B3LYP-D4/C-PCM predicts that the third transition state in the aqueous cleavage of the Ge-Ge bond of Ge(GeH3)2(OH)-GeH3 (a cluster model of germanium) by HF with H3O⁺ (3 further explicit waters, etchant at 1 mol/L, its parts already together, associative path; at this point: 2 H transfers) has a Ge–Ge(leaving group) distance of 4.042 Å and an imag. freq. (abs. value) of 779 cm-1.